r2SCAN+rVV10 run on initially bare β-Si3N4(10-10) surface at an adsorbed H coverage of 9.1 nm⁻², surface area of 1.32 nm² per cell (remark: a rebuilt layer, which a real surface needn't reach; from a provisional projection) finished: bond-averaged H-Si ICOHP for added H atoms with Si coordination number 1 = -6.20 eV, ICOBI-derived mean bond order of H–Si bonds formed by added H having 1 Si in the first coordination shell = 0.84